cristobalite-type boron orthophosphate, ε_biax = -1.5% in the (100) plane by optB88-vdW → energy relative to the unstrained structure 3.387 meV atom⁻¹, average in-plane stress (tensile positive) -3.579 GPa
delta-titanium(III) nitride, -1.2% [110] uniaxial strain by SevenNet-0 (machine-learned potential) → energy relative to the unstrained structure 1.312 meV atom⁻¹, uniaxial normal stress (compression negative) -3.658 GPa
hcp metallic silver (P63/mmc), ε_biax = +0.5% in the (0001) plane by PET-MAD-S 1.6 (machine-learned potential) → energy relative to the unstrained structure 0.418 meV atom⁻¹, average in-plane stress (tensile positive) 0.755 GPa
ordered Sc0.5In0.5N (P-4m2), (001) in-plane biaxial strain of +2%, no out-of-plane cell relaxation by DFT-LDA → energy relative to the unstrained structure 11.44 meV atom⁻¹, average in-plane stress (tensile positive) 6.054 GPa
Ti (P6/mmm), -1.5% biaxial strain in the (0001) plane, other dimensions held by GFN1-xTB (tight binding) → energy relative to the unstrained structure 6.801 meV atom⁻¹, average in-plane stress (tensile positive) -5.987 GPa
GaBAs2 (P-4m2), -3.6% uniaxial strain along [110] by DFT-LDA → energy relative to the unstrained structure 8.806 meV atom⁻¹, uniaxial normal stress (compression negative) -4.158 GPa
AlBP2 (R3m), -2% [11-20] uniaxial strain by DFT (PBEsol) → energy relative to the unstrained structure 3.789 meV atom⁻¹, uniaxial normal stress (compression negative) -3.762 GPa
3R-copper aluminum dioxide, ε_biax = -2% in the (0001) plane by rigid-ion Morse (force field) → energy relative to the unstrained structure 10.08 meV atom⁻¹, average in-plane stress (tensile positive) -8.556 GPa
wurtzite AlN (P63mc), +1.2% uniaxial strain along [1-100] by MEAM (force field) → energy relative to the unstrained structure 0.869 meV atom⁻¹, uniaxial normal stress (compression negative) 2.233 GPa
CaMg2Sb2 (P-3m1), ε_biax = -1% in the (0001) plane by PET-OMat-S (machine-learned potential) → energy relative to the unstrained structure 1.667 meV atom⁻¹, average in-plane stress (tensile positive) -0.936 GPa
copper (Fm-3m), ε_biax = -0.75% in the (001) plane by GFN1-xTB (tight binding) → energy relative to the unstrained structure 0.202 meV atom⁻¹, average in-plane stress (tensile positive) -0.344 GPa
Zn2STe (R3m), +1.5% biaxial strain in the (0001) plane by MACE-MPA-0+D3(BJ) (machine-learned potential) → energy relative to the unstrained structure 3.586 meV atom⁻¹, average in-plane stress (tensile positive) 1.592 GPa
2H-carborundum, -2.4% [0001] uniaxial strain by Vashishta (force field) → energy relative to the unstrained structure 5.274 meV atom⁻¹, uniaxial normal stress (compression negative) -6.705 GPa
potassium lanthanum sulfide (R-3m), ε_biax = +4.5% in the (0001) plane by PET-OMAD-S (machine-learned potential) → energy relative to the unstrained structure 21.03 meV atom⁻¹, average in-plane stress (tensile positive) 2.374 GPa
β-cristobalite silicon(IV) oxide (I-42d), (001) in-plane biaxial strain of +3%, no out-of-plane cell relaxation by PET-OMAD-S (machine-learned potential) → energy relative to the unstrained structure 3.624 meV atom⁻¹, average in-plane stress (tensile positive) 1.205 GPa
wurtzite GaN (P63mc), -0.75% biaxial strain in the (0001) plane by PET-MAD-S 1.6 (machine-learned potential) → energy relative to the unstrained structure 1.736 meV atom⁻¹, average in-plane stress (tensile positive) -3.295 GPa
Nb3Sb (Pm-3n), -2.4% [001] uniaxial strain by DFT (r2SCAN) → energy relative to the unstrained structure 9.613 meV atom⁻¹, uniaxial normal stress (compression negative) -7.038 GPa
Sc2AlN3 (I4/mmm), +1.5% [001] uniaxial strain by PET-OMAD-S (machine-learned potential) → energy relative to the unstrained structure 2.242 meV atom⁻¹, uniaxial normal stress (compression negative) 4.577 GPa
rock-salt lead monoselenide, ε_biax = +1.5% in the (001) plane by GFN1-xTB (tight binding) → energy relative to the unstrained structure 10.12 meV atom⁻¹, average in-plane stress (tensile positive) 4.006 GPa
ordered Mg0.5Zn0.5O (P4/mmm), (110) in-plane biaxial strain of +2.4%, no out-of-plane cell relaxation by DFT (PBEsol) → energy relative to the unstrained structure 12.16 meV atom⁻¹, average in-plane stress (tensile positive) 8.215 GPa
rutile SnO2 (P42/mnm), -4.5% biaxial strain in the (001) plane by DFT (PBEsol) → energy relative to the unstrained structure 49.33 meV atom⁻¹, average in-plane stress (tensile positive) -14.63 GPa
SrGaGeH (P3m1), +3% biaxial strain in the (0001) plane, other dimensions held by vdW-DF-C09 → energy relative to the unstrained structure 16.27 meV atom⁻¹, average in-plane stress (tensile positive) 4.226 GPa
CsCl-type MgPd (Pm-3m), +2% biaxial strain in the (001) plane by EAM (force field) → energy relative to the unstrained structure -0.867 meV atom⁻¹, average in-plane stress (tensile positive) -0.282 GPa
InAlO3 (R3m), ε_biax = -1.2% in the (0001) plane by MACE-MPA-0 (machine-learned potential) → energy relative to the unstrained structure 3.432 meV atom⁻¹, average in-plane stress (tensile positive) -4.159 GPa